DFT results

r2SCAN+rVV10 gives m-phase Hf0.5Zr0.5O2 (P21/c) containing lanthanum at 12.5% and molybdenum at 6.25% of all cations (zero stress, one Hf13Zr13La4Mo2O64 special quasirandom structure (SQS)) (remark: the monoclinic phase is strongly distorted) a monoclinic angle of 96.5 degrees and a volume per cation site of 36.40 Å³.